Calculated properties

compound & symmetry & method & remark & mixing energy relative to ScAl and NiAl in the Pm3̄m structure [meV/atom] \\
\hline
Sc3NiAl4 & Im-3m & r2SCAN & doubtful: it includes the strain energy of another functional's geometry & 198.4 \\